DFT results

Compound  Space group  Case  Theory  Remark  Result
rhombohedral Ag1 Br2 Cu1  No. 160  -  PET-MAD-S 1.6 (machine-learned potential)  -  volume per atom 25.9 Å³/atom
rhombohedral Al2 As1 Sb1  No. 160  As_Sb⁰, vs. pure elements, 28 atoms/cell  SevenNet-0+D3(BJ) (machine-learned potential)  -  formation energy -0.75 eV
titanium(III) nitride  -  (0 0 1) surface plane, slab thickness = 12.7 Å  LDA (VWN)  -  near-Fermi-level density of states (DOS, window half-width ≈ 0.2 eV) 0.372 states/eV per atom
L12 TiPt3  -  -  PET-OMat-S (machine-learned potential)  -  E_f -0.86 eV per atom
hexagonal Co5 Fe1  No. 187  -  DFT-r2SCAN  -  near-Fermi-level density of states (DOS, window half-width ≈ 0.4 eV) 0.820 states/eV per atom; spin polarization ratio near the Fermi energy -71.49 %; largest on-site spin moment 2.902 Bohr magnetons
hexagonal Hg3 Li1  No. 194  (0001) surface plane, slab thickness = 9.6 Å  vdW-DF-cx  -  vacuum work function 4.03 eV
hexagonal Nb1 S2 Se2 W1  No. 187  W_Nb⁰, supercell size: 24 atoms  PBE+D3(BJ)  -  average outward relaxation of the first-neighbor shell around the defect -0.037 Å; largest host-atom relaxation distance 0.068 Å
monoclinic Hg4 Te5 Zn1  No. 8  V_Te⁰ (site 3 of 5), vs. pure elements, 30 atoms/cell  DFT (LDA)  doubtful: it includes the strain energy of another functional's geometry  formation energy 2.90 eV